Computed values

When HfZrSiP in R3m is calculated with r²SCAN, the density of electronic states g(E) within roughly 0.2 eV on either side of the Fermi level is 0.625 states/eV per atom, the average electron speed at the Fermi level is 3.099 10⁵ m/s, the unscreened plasma energy averaged over polarisation directions is 3.025 eV, the bare in-plane plasma frequency ωp,ab is 3.237 eV, the Drude ħω_p (c-axis component) is 2.547 eV and the product of resistivity and electron mean free path, averaged over directions is 17.32 10⁻¹⁶ Ω m². We ran LDA on intermetallic PdNi2Ga in P4/mmm, #123 (remark: doubtful: it includes the strain energy of another functional's geometry) and found that its formation energy from the elements is -0.3 eV atom⁻¹. We ran HSE06 on Pd3Se5Te in R3, #146 and found that its density of electronic states g(E) within roughly 0.2 eV on either side of the Fermi level is 0.304 states/eV per atom. When MgSc2ZrO (magnesium scandium zirconium oxide) in P4/mmm, #123 is calculated with PBEsol, the electrical resistivity at 300 K is 25 uOhm cm. When TiRh2Ge2 (titanium rhodium germanide) in I4/mmm, #139 is calculated with PBEsol, the elastic stiffness c33 is 297.3 GPa, the elastic stiffness c44 is 17.71 GPa, the Poisson's ratio (Voigt–Reuss–Hill average) is 0.390, the longitudinal acoustic velocity (polycrystalline average) is 5.179 km/s, the S-wave velocity of the polycrystalline material is 2.201 km/s and the θD from elastic constants is 296.1 K. We ran r²SCAN on TaNb4VC3 in P3m1 and found that its calculated electronic band gap is 0.0 eV. When MgBi4O8 (magnesium bismuth oxide) in P-1, #2 (+2% biaxial strain in the (001) plane, other dimensions held) is calculated with HSE06, the minimum optical phonon frequency ω_min at the Γ point (imaginary modes negative) is -29.26 cm⁻¹. When SrPdZnGa2 in I-4m2 is calculated with GAM, the V/N is 22 Å³ per atom. We ran optB88-vdW on MoSe4Ta2Te2 in P3m1, #156 (-2.4% uniaxial strain along [11-20]) and found that its density of electronic states g(E) within roughly 0.2 eV on either side of the Fermi level is 0.707 states/eV per atom. When Pt3SO5 in R3 is calculated with HSE06+D3(BJ), the formation energy from the elements is -0.4 eV atom⁻¹. We ran r²SCAN on intermetallic MoMnFeAl in P4mm, #99 (+2.4% biaxial strain in the (100) plane) and found that its minimum optical phonon frequency ω_min at the Γ point (imaginary modes negative) is 130.9 cm⁻¹. When LiGaTe2 (lithium gallium telluride) in R-3m, #166 is calculated with r²SCAN, the in-plane ρλ product is 31.89 10⁻¹⁶ Ω m² and the bulk resistivity × MFP, c direction is 97.34 10⁻¹⁶ Ω m².